H-LaBO₃(010) surface (P2₁/m), slab thickness = 5.1 Å; hybrid DFT (HSE06); electron affinity (EA): 2.38 eV
InI(100) surface (Cmcm), slab thickness = 9.5 Å; DFT (LDA); electron affinity (EA): 3.84 eV
InGa2SbAs2 (P3m1), (11-20) surface, 6.4 Å film; DFT (r2SCAN); electron affinity (EA): 4.49 eV
Pb₄CdTe₅(110) surface (I4/m), slab thickness = 14.2 Å; DFT (r2SCAN); electron affinity (EA): 3.75 eV